Simulation summary

A sheet of P2Se3 (+2% uniaxial strain in its plane, at right angles to a shortest lattice vector) was studied in DFT (PBEsol), where its transverse strain in the plane equals -1.711 %.
In4AuSb5 (space group R3m) was studied in PET-OMat-S (machine-learned potential), where its bulk modulus equals 40 GPa.
Within DFT (PBEsol), ordered In0.5Ga0.5P (space group P3m1, trigonal) (uniaxial strain ∥ [0001]: -1%) is found to have a mean transverse strain of 0.218 %.
Li4Gd7Zn4Si10 (space group Cmmm) was studied in PBE+U, where its largest spin moment on one atom equals 6.930 μB.
Cd2HgTe3 (space group I-4m2, tetragonal) (under biaxial strain of -2.4% in the (001) plane) was studied in DFT (PBEsol), where its strain normal to the (001) plane equals 3.261 %.
Within HSE06@PBE, ordered Si1.5Ge1.5N4 (space group C2, monoclinic) is found to have a calculated smallest direct gap of 4.652 eV.
AlLiP2Pb (space group Pmmm, orthorhombic) was studied in DFT (PBEsol) (remark: without LO-TO splitting), where its top optical phonon equals 435 cm-1.
galena (lead sulphide) (space group Fm-3m, cubic) (biaxially strained by +1% in the (001) plane, cell otherwise fixed) was studied in GLLB-SC, where its calculated smallest direct gap equals 1.353 eV. When unstrained PbS (rocksalt, Fm-3m) is measured, the smallest direct gap is 0.41 eV (300 K, direct).
Si (space group I-43m) (+3.6% uniaxial strain along [001], other dimensions held) was studied in DFT-LDA, where its calculated smallest direct gap equals 1.161 eV. Experimentally, unstrained Si (phase not stated) has a smallest direct gap of 3.4 eV (4.2 K, at the Γ point).
ordered Sn0.3Si0.7 (space group I-4m2, tetragonal) was studied in DFT-LDA, where its calculated band gap equals 0.00 eV.
GeO8Si2Sn (space group P1, triclinic) (under biaxial strain of +2.4% in the (001) plane) was studied in DFT (PBEsol), where its lattice constant a equals 5.158 Å, its lattice constant b equals 5.161 Å, its lattice constant c equals 7.271 Å, its density equals 3.221 g/cm³, its mean distance to the nearest neighbour equals 1.683 Å and its shortest distance from O to its first shell of neighbours equals 1.618 Å.
Within DFT-LDA, Pb3Si5 (space group C222, orthorhombic) (at the lattice parameters of Pb3Ge5) is found to have a density of states within about 0.2 eV of the Fermi level of 0.468 states/eV per atom.